DFT results

Within GGA-PBE, the (11-20) In4CdAs4S surface (space group R3m, rhombohedral) (d_slab = 6.5 Å) is found to have an average nearest-neighbor distance ⟨d_NN⟩ of 2.615 Å, a height difference between the highest and lowest nuclei in the film of 4.915 Å and a shortest interatomic distance of 2.464 Å.

Within GGA-PBE, the (100) ZrHfCN surface (space group Pmn21, orthorhombic) (d_slab = 6.4 Å) is found to have an average nearest-neighbor distance ⟨d_NN⟩ of 2.139 Å, a height difference between the highest and lowest nuclei in the film of 4.789 Å and a shortest interatomic distance of 2.057 Å.

the (100) Si2CGe surface (space group P-4m2, tetragonal) (d_slab = 5.2 Å) was studied in GGA-PBEsol, where its average nearest-neighbor distance ⟨d_NN⟩ equals 2.059 Å, its height difference between the highest and lowest nuclei in the film equals 4.732 Å and its shortest interatomic distance equals 1.866 Å.

A sheet of BN (space group P-6m2) (3 layers) was studied in rev-vdW-DF2, where its average nearest-neighbor distance ⟨d_NN⟩ equals 1.449 Å, its height difference Δz between the highest and lowest atoms equals 6.544 Å and its mean spacing of neighbouring layers equals 3.272 Å.

the (11-20) Hg2CdSTe2 surface (space group P3m1, trigonal) (d_slab = 6.8 Å) was studied in GGA-PBE, where its average nearest-neighbor distance ⟨d_NN⟩ equals 2.682 Å, its height difference between the highest and lowest nuclei in the film equals 5.153 Å and its shortest interatomic distance equals 2.513 Å.

The (010) surface of In2GaAlAs4 (space group Cm) (4.2 Å film) was studied in GGA-PBE, where its average nearest-neighbor distance ⟨d_NN⟩ equals 2.485 Å, its height difference between the highest and lowest nuclei in the film equals 2.881 Å and its shortest interatomic distance equals 2.425 Å.

Within GGA-PBEsol, the (11-20) surface of NiFe (space group P-6m2) (7.4 Å film) is found to have an average nearest-neighbor distance ⟨d_NN⟩ of 2.412 Å, a height difference between the highest and lowest nuclei in the film of 6.100 Å and a shortest interatomic distance of 2.405 Å.

Within GGA-PBEsol, the (111) surface of antifluorite Mg2Sn (space group Fm-3m) (3.9 Å film) is found to have an average nearest-neighbor distance ⟨d_NN⟩ of 2.860 Å, a height difference between the highest and lowest nuclei in the film of 1.554 Å and a shortest interatomic distance of 2.860 Å.

A sheet of Sn3TeSSe4 was studied in r²SCAN, where its average nearest-neighbor distance ⟨d_NN⟩ equals 2.697 Å, its height difference Δz between the highest and lowest atoms equals 3.474 Å, its lattice parameter a equals 3.868 Å, its unit-cell edge length b equals 19.99 Å, its average bond length from S to its 3 closest atoms equals 2.628 Å and its average bond length from Te to its 3 closest atoms equals 2.891 Å.

The (110) surface of CoCuAl2 (space group P4/mmm) (10.1 Å film) was studied in GGA-PBEsol, where its average nearest-neighbor distance ⟨d_NN⟩ equals 2.440 Å, its height difference between the highest and lowest nuclei in the film equals 8.252 Å and its shortest interatomic distance equals 2.357 Å.

A 2D sheet of MoSeTe (space group P21/m, monoclinic) (3-layer stack) was studied in PBE+D3(BJ), where its average nearest-neighbor distance ⟨d_NN⟩ equals 2.604 Å, its height difference Δz between the highest and lowest atoms equals 16.83 Å and its mean spacing of neighbouring layers equals 6.552 Å.

Within PBE+D3(BJ), a sheet of HfSnS2Se2 (space group Pm) (1 layer) is found to have an average nearest-neighbor distance ⟨d_NN⟩ of 2.581 Å, a height difference Δz between the highest and lowest atoms of 3.106 Å, a lattice parameter a of 3.682 Å and a unit-cell edge length b of 6.528 Å.